DFT results

HSE06 predicts that Al on Si's site next to interstitial H in alpha-quartz SiO2 (space group P3221) (charge +1, spin 1/2, about C1 symmetry, nucleus: O with 1 Si at 1.67 Å and 1 Al at 1.76 Å, with the most spin) (remark: HSE06, which gave the structure, may spread the hole too far) has an a_iso(¹⁷O) of -37.8 MHz, a ¹⁷O anisotropic hfi parameter (A∥ − a)/2 of -93.3 MHz, a ¹⁷O quadrupole coupling constant of -9.36 MHz, an asymmetry parameter η of 0.81, a net spin within the atom's Voronoi cell of 0.594 electrons and a spin-up minus spin-down s occupation in the atom's PAW sphere of 0.009 electrons.